a regular Hf-O bond near the interface of amorphous HfO2 on monolayer WSe2 (2.4 Å into the amorphous HfO2 from interface 1, total charge 0, reaction: Hf-O + HF → Hf-F + H-O) was studied in HISS (remark: one path at one site in one model; not checked against measurements), where its energy of the initial state relative to the neutral site alone and HF in the gas equals -0.40 eV, its energy of the transition state relative to the neutral site alone and HF in the gas equals 0.69 eV and its energy of the final state relative to the neutral site alone and HF in the gas equals -0.70 eV.